DFT results

Within r²SCAN, Zr₂CoNiGe₂ (P2₁/c) (periodic 2/2 multilayer) is found to have an average distance from Co to its 4 nearest neighbors of 2.427 Å and an average distance from Ni to its 4 nearest neighbors of 2.443 Å.